{"compound": "[Ga(C6H15NO3)(H2O)5]3+ in water", "system": "octahedral, singlet, ligand bound by 1 alcohol O, protonated at alcohol O ×2 and amine N; ligand, in any protonation state: triethanolamine", "method": "ωB97M-V/SMD//B3LYP-D4 with no outer waters", "IAO charge on Ga [e]": 1.35, "intrinsic atomic orbital charge on the triethanolamine ligand [e]": 0.63, "average IAO charge per water ligand [e]": 0.20, "highest IAO charge on any H atom [e]": 0.450}